First-principles data

According to HSE06, monoclinic Ag2ZnSiSSe3 [Cm] (+2.4% biaxial strain in the (001) plane) has a calculated smallest direct gap of 1.835 eV.
According to HSE06, tetragonal NaLi2AgI4 [I-42m] has a calculated energy gap of 4.23 eV.
According to HISS, Sr6LiMgIn4 [C2/m] has a density of states within about 0.4 eV of the Fermi energy of 0.591 states/eV per atom.
According to HSE06, Cr4AgZnTe8 [F-43m] has an average volume per atom of 26.9 A^3/atom.
At the r2SCAN+rVV10 level, monoclinic Sc2YAlN4 [Cm] (remark: doubtful: it includes the strain energy of another functional's geometry) shows an energy relative to the P4mm ordering of -42.10 meV/atom.
At the HSE06 level, tetragonal NaCu2VS4 [P-42m] (-1.2% uniaxial strain along [110]) shows an average volume per atom of 25.3 A^3/atom.
According to PBEsol, hexagonal PtAu5 [P-62m] (-1% uniaxial strain along [1-100]) (remark: doubtful) has a strain-induced change in total energy of 0.897 meV/atom.
At the SevenNet-0 (machine-learned potential) level, orthorhombic Ga3AlNP3 [Amm2] shows a ΔEf of -0.37 eV per atom.
At the DD-PBE0 level, trigonal Li2Ti7Nb6O30 [P3] shows a calculated smallest direct gap of 4.047 eV.
At the r2SCAN level, monoclinic Zr2V2B3 [C2/m] (+1% biaxial strain in the (010) plane) shows a density of states within about 0.2 eV of the Fermi energy of 0.601 states/eV per atom, a strain-induced change in total energy of 2.261 meV/atom and a mean biaxial stress (tension positive) of 2.624 GPa.
At the PBEsol level, NbPd [P4/mmm] shows a ΔEf of -0.34 eV per atom.
At the PBEsol level, hexagonal VPt3 [P63/mmc] shows a Voigt-Reuss-Hill Poisson ratio ν_VRH of 0.355, a polycrystalline P-wave velocity of 4.643 km s⁻¹, a transverse sound velocity vt of the polycrystalline aggregate of 2.201 km s⁻¹ and a Debye temperature from elastic wave velocities of 302.9 K.
According to r2SCAN, trigonal NiAgCu2In2 [P3m1] has a ΔEf of 0.01 eV per atom.
According to r2SCAN, TaNbO5 [P4/nmm] has a ΔEf of -2.98 eV per atom.
At the PBEsol level, tetragonal Sc3CoIn2 [P4/mmm] shows an average volume per atom of 19.3 A^3/atom.
According to PBEsol, tetragonal Pb5S2SeTe2 [I4mm] (+2% biaxial strain in the (110) plane) has a strain-induced change in total energy of 6.616 meV/atom and a mean biaxial stress (tension positive) of 1.721 GPa.